[SevenNet-l3i5 (machine-learned potential)] ordered Y4In0.5Ga1.5O (Pm): volume = 26 Å^3/atom
[DFT-r2SCAN] YLuInSc3Pd6 (Imm2): volume = 19 Å^3/atom